First-principles data

## θ-aluminium oxide, Mg_Al–Mg_Al center, charge +1, spin 3/2, on the Al site with 4 O at a mean 1.77 Å and the Al site with 6 O at a mean 1.93 Å, about C1 symmetry, nucleus: O with 3 Al at 1.79 to 1.97 Å, 4.74 Å from the atom with the most spin
HSE results
principal ¹⁷O hyperfine value (smallest in size): -1.96 MHz
principal ¹⁷O hyperfine value (middle in size): -2.02 MHz
principal ¹⁷O hyperfine value (largest in size): -51.9 MHz
core-polarization part of the isotropic ¹⁷O hyperfine coupling: 13.9 MHz

## HfO2 in Pca21, Y on Hf's site next to a vacancy of O, charge +2, spin 1/2, on the O site with 3 Hf at a mean 2.10 Å, about C1 symmetry, nucleus: O with 3 Hf at 2.05 to 2.33 Å and 1 O at 2.30 Å, 2.3 Å from the atom with the most spin
HSE results
remark: the electron may be partly the host's own
principal ¹⁷O hyperfine value (smallest in size): 12.4 MHz
principal ¹⁷O hyperfine value (middle in size): 13.5 MHz
principal ¹⁷O hyperfine value (largest in size): -164 MHz
core-polarization part of the isotropic ¹⁷O hyperfine coupling: 50.7 MHz

## monoclinic zirconium oxide, Ta_Zr–H_i center, charge -1, spin 1/2, about C1 symmetry, nucleus: O with 2 Zr at 2.02 to 2.11 Å, 1 Ta at 2.09 Å and 1 H at 2.15 Å, 2.09 Å from the atom with the most spin
HSE results
principal ¹⁷O hyperfine value (smallest in size): -3.38 MHz
principal ¹⁷O hyperfine value (middle in size): 5.79 MHz
principal ¹⁷O hyperfine value (largest in size): 7.72 MHz
core-polarization part of the isotropic ¹⁷O hyperfine coupling: 0.86 MHz